Computed values

| crystal | symmetry | case | method | ionization potential [eV] |
|---|---|---|---|---|
| B2NP | R3m | (11-20) surface, 8.7 Å film | vdW-DF | 5.00 |